compound; symmetry; method; volume [Å³/atom]
Rh2Re; Cmcm; r2SCAN; 14
MoW2Cs6O12; C2/c; r2SCAN; 22
Au9Sr2; Pmmm; PBEsol; 22
Y2GeI2; R-3m; r2SCAN+D4; 33